Computed values

crystal	system	method	remark	ε(0/-1) − E_VBM, InP [eV]
In dangling bond (back-bonded to two P and one O) near the Al2O3/In-terminated InP(001) interface	0.3 Å deep in InP, measured from interface 2, its cation-terminated (001) bottom face adjoining Al2O3	TASK	one site in one model; a metastable level in HSE06; the same calculation in HSE06 failed its lab check on Si and SiC	1.55